Computed values

According to transition-state theory on r2SCAN+rVV10, the reaction Si-O + H2S → Si-SH + H-O of one molecule with one Si-O bond in organosilicate glass (SiCOH) with one methyl group to each Si (modelled as Si22C22O33H66) (at one 1.65 Å bond picked for a low product, with the attacked Si bonded to 3 O and 1 C, and the leaving O to 2 Si at an angle of 128° to the bond) (remark: not checked against measurements; the glass is a bond-switching model; rough, as the saddle's unstable mode wasn't resolved; no tunnelling or back reaction) has a log10 of the prefactor in s⁻¹ (including the zero-point term, 900 °C) of 11.7.
According to transition-state theory on r2SCAN+rVV10, the reaction Si-CH3 + H2S → Si-SH + CH4 of one molecule with one Si-CH3 bond in porous low-k organosilicate glass (SiCOH) with two methyl groups per three Si atoms (simulated as Si27C18O45H54) (scission of a representative 1.84 Å bond, with 3 O and 1 C around the attacked silicon and 3 H and 1 Si around the leaving carbon, whose other bonds lie 110°, 111° and 111° from it) (remark: not checked against measurements; the glass is a bond-switching model; no tunnelling or back reaction) has a log10 of the prefactor in s⁻¹ (including the zero-point term, 25 °C) of 12.1, a log10 of the rate constant in s⁻¹ (once the molecule is beside the bond, 400 °C) of -7.6, a log10 of the rate per bond in s⁻¹ (in equilibrium with the gas at 1 bar, 400 °C) of -11.7, a log10 of the prefactor in s⁻¹ (including the zero-point term, 400 °C) of 11.6, a log10 of the rate constant in s⁻¹ (once the molecule is beside the bond, 900 °C) of 0.4 and a log10 of the rate per bond in s⁻¹ (in equilibrium with the gas at 1 bar, 900 °C) of -4.3.
According to transition-state theory on r2SCAN+rVV10, the reaction Ge-Se + HCl → Ge-Cl + H-Se of one molecule with one Ge-Se bond in amorphous GeSe (at one 2.43 Å bond picked as typical, with the attacked Ge bonded to 2 Se and 1 Ge, and the leaving Se to 2 Ge at an angle of 104° to the bond) (remark: not checked against measurements; a learned potential made the glass; the attacked bond doesn't fully break; no tunnelling or back reaction) has a log10 of the prefactor in s⁻¹ (including the zero-point term, 900 °C) of 13.2.
According to transition-state theory on r2SCAN+rVV10, the reaction Si-O + HCl → Si-Cl + H-O of one molecule with one Si-O bond in amorphous Hf2Si2O5N2 (at one 1.6 Å bond picked for a low transition state and for a low product, with the attacked Si bonded to 3 O and 1 N, and the leaving O to 1 Si and 1 Hf at an angle of 137° to the bond) (remark: not checked against measurements; a learned potential made the glass; includes the molecule's move from another atom, where it may react more easily; the attacked bond doesn't fully break; a higher saddle may lie on the way; no tunnelling or back reaction) has a log10 of the prefactor in s⁻¹ (including the zero-point term, 25 °C) of 13.0, a log10 of the prefactor in s⁻¹ (including the zero-point term, 400 °C) of 12.5 and a log10 of the prefactor in s⁻¹ (including the zero-point term, 900 °C) of 12.3.
At the transition-state theory on r2SCAN+rVV10 level, the reaction Hf-O + CH3OH → Hf-OCH3 + H-O of one molecule with one Hf-O bond in amorphous HfSiO4 (at one 1.87 Å bond picked for a low product, with the attacked Hf bonded to 6 O, and the leaving O to 2 Hf at an angle of 149° to the bond) (remark: not checked against measurements; a learned potential made the glass; other bonds change too; the attacked bond doesn't fully break; no tunnelling or back reaction) shows a log10 of the prefactor in s⁻¹ (including the zero-point term, 25 °C) of 14.7, a log10 of the prefactor in s⁻¹ (including the zero-point term, 400 °C) of 13.8 and a log10 of the prefactor in s⁻¹ (including the zero-point term, 900 °C) of 13.5.